{"compound": "α-AgGaO2", "space_group": "R-3m", "method": "an optimally tuned hybrid (PBE-based, with a spin-orbit correction)", "min. direct gap minus Eg (optimally tuned hybrid DFT) [eV]": 1.42}
{"compound": "Na2Ti6O13", "space_group": "C2/m, no. 12", "method": "an optimally tuned hybrid (PBE-based)", "min. direct gap minus Eg (optimally tuned hybrid DFT) [eV]": 0.00, "optimally tuned αSR [%]": 23.0, "second central moment of the Wannier function used in the tuning procedure [Å²]": 1.11}
{"compound": "CuHgTeI", "space_group": "Pmma, no. 51", "method": "an optimally tuned hybrid (PBE-based, with a spin-orbit correction)", "min. direct gap minus Eg (optimally tuned hybrid DFT) [eV]": 0.00}
{"compound": "rutile-type ZrO2", "space_group": "P42/mnm", "method": "an optimally tuned hybrid (PBE-based, with a spin-orbit correction)", "min. direct gap minus Eg (optimally tuned hybrid DFT) [eV]": 0.03}
{"compound": "Ba3SrNb2O9", "space_group": "P63/m, no. 176", "method": "an optimally tuned hybrid (PBE-based, with a spin-orbit correction)", "min. direct gap minus Eg (optimally tuned hybrid DFT) [eV]": 0.02}
{"compound": "KSb", "space_group": "P21/c, no. 14", "method": "an optimally tuned hybrid (PBE-based, with a spin-orbit correction)", "min. direct gap minus Eg (optimally tuned hybrid DFT) [eV]": 0.02}
{"compound": "ordered In0.75Ga0.25P", "space_group": "P-43m, no. 215", "method": "an optimally tuned hybrid (PBE-based, with a spin-orbit correction)", "min. direct gap minus Eg (optimally tuned hybrid DFT) [eV]": 0.00}
{"compound": "CdBeS2", "space_group": "Pna21, no. 33", "method": "an optimally tuned hybrid (PBE-based, with a spin-orbit correction)", "min. direct gap minus Eg (optimally tuned hybrid DFT) [eV]": 0.00}
{"compound": "SrBi2O6", "space_group": "P-31m", "method": "an optimally tuned hybrid (PBE-based, with a spin-orbit correction)", "min. direct gap minus Eg (optimally tuned hybrid DFT) [eV]": 0.15}
{"compound": "Ga2GeO5", "space_group": "Pnnm, no. 58", "method": "an optimally tuned hybrid (PBE-based, with a spin-orbit correction)", "min. direct gap minus Eg (optimally tuned hybrid DFT) [eV]": 0.00}
{"compound": "Ag3PS4", "space_group": "Pmn21, no. 31", "method": "an optimally tuned hybrid (PBE-based, with a spin-orbit correction)", "min. direct gap minus Eg (optimally tuned hybrid DFT) [eV]": 0.02}
{"compound": "La2O2Te", "space_group": "P-3m1, no. 164", "method": "an optimally tuned hybrid (PBE-based, with a spin-orbit correction)", "min. direct gap minus Eg (optimally tuned hybrid DFT) [eV]": 0.14}